Simulation summary

crystal; symmetry; functional; result
hafnium niobium ruthenium boride HfNb2Ru5B2; Cmmm, orthorhombic; r²SCAN; "interband contribution to ε_2 at 0.5 eV 13; interband contribution to ε_2 at 0.75 eV 8.3; interband contribution to ε_2 at 1 eV 12; interband contribution to ε_2 at 1.25 eV 19; interband contribution to ε_2 at 1.5 eV 23; interband contribution to ε_2 at 2 eV 33"
Hf2ZrAl2 intermetallic; P4/mbm, tetragonal; r²SCAN; "interband contribution to ε_2 at 3 eV 12; interband contribution to ε_2 at 5 eV 9.6"
BaMg2IrIn intermetallic; P4/mmm, tetragonal; r²SCAN; "interband contribution to ε_2 at 0.5 eV 7.2; interband contribution to ε_2 at 0.75 eV 7.4; interband contribution to ε_2 at 1 eV 6.5; interband contribution to ε_2 at 1.25 eV 7.1; interband contribution to ε_2 at 1.5 eV 6.8; interband contribution to ε_2 at 2 eV 11"
gadolinium platinum aluminum silicide Gd2PtAl6Si4; R-3m, rhombohedral; r²SCAN; "interband contribution to ε_2 at 0.5 eV 16; interband contribution to ε_2 at 0.75 eV 15; interband contribution to ε_2 at 1 eV 20; interband contribution to ε_2 at 1.25 eV 18; interband contribution to ε_2 at 1.5 eV 18; interband contribution to ε_2 at 2 eV 23"
Pd3Au2Zn2 intermetallic; C2/m, monoclinic; r²SCAN; "interband contribution to ε_2 at 0.5 eV 46; interband contribution to ε_2 at 0.75 eV 27; interband contribution to ε_2 at 1 eV 17; interband contribution to ε_2 at 1.25 eV 15; interband contribution to ε_2 at 1.5 eV 14; interband contribution to ε_2 at 2 eV 14"
lutetium cobalt germanide LuCoGe2; Cmcm, orthorhombic; r²SCAN; "interband contribution to ε_2 at 3 eV 13; interband contribution to ε_2 at 5 eV 11"
La2NiPt intermetallic; P2_1/m, monoclinic; r²SCAN; "interband contribution to ε_2 at 0.5 eV 39; interband contribution to ε_2 at 0.75 eV 21; interband contribution to ε_2 at 1 eV 15; interband contribution to ε_2 at 1.25 eV 16; interband contribution to ε_2 at 1.5 eV 22; interband contribution to ε_2 at 2 eV 19"
CaPt5Sn2 intermetallic; Immm, orthorhombic; r²SCAN; "interband contribution to ε_2 at 3 eV 9.1; interband contribution to ε_2 at 5 eV 6.5"
barium tin bismuth phosphide Ba2SnBiP; P2_1/m, monoclinic; r²SCAN+rVV10; "interband contribution to ε_2 at 3 eV 12; interband contribution to ε_2 at 5 eV 7.3"
La4SnSiTe2; P2/m; r²SCAN+rVV10; "interband contribution to ε_2 at 0.5 eV 19; interband contribution to ε_2 at 0.75 eV 15; interband contribution to ε_2 at 1 eV 14; interband contribution to ε_2 at 1.25 eV 13; interband contribution to ε_2 at 1.5 eV 12; interband contribution to ε_2 at 2 eV 8.7"
hafnium aluminum carbide Hf4AlC2; Cmcm, orthorhombic; r²SCAN; "interband contribution to ε_2 at 0.5 eV 25; interband contribution to ε_2 at 0.75 eV 27; interband contribution to ε_2 at 1 eV 23; interband contribution to ε_2 at 1.25 eV 17; interband contribution to ε_2 at 1.5 eV 18; interband contribution to ε_2 at 2 eV 14"
Cu2AuAl2; C2/m; r²SCAN; "interband contribution to ε_2 at 3 eV 12; interband contribution to ε_2 at 5 eV 6.3"
Zn4Ga2Al3 intermetallic; P3m1, trigonal; r²SCAN; "interband contribution to ε_2 at 3 eV 4.2; interband contribution to ε_2 at 5 eV 1.0"
yttrium nitride Y4N3; R-3m, rhombohedral; r²SCAN+rVV10; "interband contribution to ε_2 at 3 eV 2.1; interband contribution to ε_2 at 5 eV 4.9"
SrMgInSn2 intermetallic; I-4m2, tetragonal; r²SCAN; "interband contribution to ε_2 at 0.5 eV 20; interband contribution to ε_2 at 0.75 eV 22; interband contribution to ε_2 at 1 eV 19; interband contribution to ε_2 at 1.25 eV 15; interband contribution to ε_2 at 1.5 eV 20; interband contribution to ε_2 at 2 eV 20"
LaCuAu intermetallic; P-6m2, hexagonal; r²SCAN; "interband contribution to ε_2 at 3 eV 8.4; interband contribution to ε_2 at 5 eV 5.3"
Hf2TiRu3 intermetallic; P4/mmm, tetragonal; r²SCAN; "interband contribution to ε_2 at 0.5 eV 19; interband contribution to ε_2 at 0.75 eV 27; interband contribution to ε_2 at 1 eV 23; interband contribution to ε_2 at 1.25 eV 21; interband contribution to ε_2 at 1.5 eV 20; interband contribution to ε_2 at 2 eV 28"
PaHBr2; R3m; r²SCAN+rVV10; "interband contribution to ε_2 at 0.5 eV 8.8; interband contribution to ε_2 at 0.75 eV 8.8; interband contribution to ε_2 at 1 eV 14; interband contribution to ε_2 at 1.25 eV 7.1; interband contribution to ε_2 at 1.5 eV 2.2; interband contribution to ε_2 at 2 eV 1.2"
SrCaZnAl intermetallic; F-43m, cubic; r²SCAN; "interband contribution to ε_2 at 3 eV 5.3; interband contribution to ε_2 at 5 eV 4.7"
Pd6AlSn2 intermetallic; P-62m, hexagonal; r²SCAN; "interband contribution to ε_2 at 0.5 eV 65; interband contribution to ε_2 at 0.75 eV 17; interband contribution to ε_2 at 1 eV 12; interband contribution to ε_2 at 1.25 eV 9.6; interband contribution to ε_2 at 1.5 eV 11; interband contribution to ε_2 at 2 eV 22"
Sc2Zn3Al; P63/mmc; r²SCAN; "interband contribution to ε_2 at 3 eV 9.0; interband contribution to ε_2 at 5 eV 13"
Hf3Nb3Sn2; R32; r²SCAN; "interband contribution to ε_2 at 3 eV 15; interband contribution to ε_2 at 5 eV 10"
SrNi2Sn intermetallic; Pmma, orthorhombic; r²SCAN; "interband contribution to ε_2 at 3 eV 7.2; interband contribution to ε_2 at 5 eV 5.2"
PdPt intermetallic; Pmmn, orthorhombic; r²SCAN; "interband contribution to ε_2 at 3 eV 12; interband contribution to ε_2 at 5 eV 4.4"
manganese palladium sulfide Mn2PdS4; Fd-3m, cubic; r²SCAN; "interband contribution to ε_2 at 0.5 eV 33; interband contribution to ε_2 at 0.75 eV 27; interband contribution to ε_2 at 1 eV 23; interband contribution to ε_2 at 1.25 eV 20; interband contribution to ε_2 at 1.5 eV 15; interband contribution to ε_2 at 2 eV 11"
ScCu8 intermetallic; I4/mmm, tetragonal; r²SCAN; "interband contribution to ε_2 at 0.5 eV 135; interband contribution to ε_2 at 0.75 eV 63; interband contribution to ε_2 at 1 eV 33; interband contribution to ε_2 at 1.25 eV 23; interband contribution to ε_2 at 1.5 eV 18; interband contribution to ε_2 at 2 eV 10"
Lu2RuRh intermetallic; Fm-3m, cubic; r²SCAN; "interband contribution to ε_2 at 0.5 eV 28; interband contribution to ε_2 at 0.75 eV 37; interband contribution to ε_2 at 1 eV 15; interband contribution to ε_2 at 1.25 eV 17; interband contribution to ε_2 at 1.5 eV 16; interband contribution to ε_2 at 2 eV 8.6"
calcium manganese germanide CaMn6Ge6; P6/mmm, hexagonal; r²SCAN; "interband contribution to ε_2 at 3 eV 14; interband contribution to ε_2 at 5 eV 13"
yttrium palladium silicide YPdSi; Pmmn, orthorhombic; r²SCAN; "interband contribution to ε_2 at 3 eV 12; interband contribution to ε_2 at 5 eV 9.3"
YCuPb intermetallic; P6_3mc, hexagonal; r²SCAN; "interband contribution to ε_2 at 3 eV 13; interband contribution to ε_2 at 5 eV 8.8"
scandium zirconium nitride ScZrN; P3m1, trigonal; r²SCAN; "interband contribution to ε_2 at 0.5 eV 16; interband contribution to ε_2 at 0.75 eV 18; interband contribution to ε_2 at 1 eV 21; interband contribution to ε_2 at 1.25 eV 35; interband contribution to ε_2 at 1.5 eV 13; interband contribution to ε_2 at 2 eV 13"
ordered BaMg0.5Zn0.5Ag3; C2/m, monoclinic; r²SCAN; "interband contribution to ε_2 at 3 eV 3.5; interband contribution to ε_2 at 5 eV 4.1"